DD-PBE0 run on V_O in a-In-Ga-Sn-O (In:Ga:Sn = 4:1:1), per-site values, averaged (remark: a learned potential made the glass; not checked against measurements) finished: smallest single-jump barrier for the vacancy to move, charge +2 = 0.72 eV
HSE06 (relaxed in HSE06) run on molecular N₂ trapped interstitially in an amorphous In/Ga/Zn oxide, In:Ga:Zn = 3:2:1, mean of void-adjacent sites (remark: a learned potential made the glass; not checked against measurements; a lower hop is often missed; one hop doesn't show how mobile it is) finished: barrier height of the easiest single hop of N₂ to a new site, charge state 0 = 1.60 eV
DFT-r2SCAN run on substitutional H on an O site in amorphous In-Ga-Sn-Zn oxide, In:Ga:Sn:Zn = 2:1:1:2, per-site values, averaged (remark: a learned potential made the glass; not checked against measurements) finished: minimum single-hop migration barrier of H among metal sites, q = +1 = 1.49 eV
HISS run on fluorine interstitial defect in a-Ga-Zn-O, Ga/Zn = 5/1, per-site values, averaged (remark: a learned potential made the glass; not checked against measurements; a lower hop is often missed; one hop doesn't show how mobile it is) finished: lowest single-hop migration barrier of F, charge -1 = 0.87 eV